First-principles data

[PBEsol] fcc Ag: lattice parameter along the a axis = 4.053 angstrom, calculated density = 10.77 g cm⁻³, mean nearest-neighbour distance = 2.866 angstrom, Ag–neighbour distance averaged over the 12 closest atoms = 2.866 angstrom; vs measured: a = 4.09 Å (fcc), density 10.49 g/cm³ (cubic)
[PBEsol] ordered Hf₀.₅Ti₀.₅N (P6̄m2, #187), point defect W_{Ti}, 1 out of 9: lattice parameter along the a axis = 3.022 angstrom, c-axis lattice parameter = 5.261 angstrom, mean dopant-site bond length (CN = 6) = 2.132 angstrom, per-atom volume change ΔV/V_0 = 0.098 %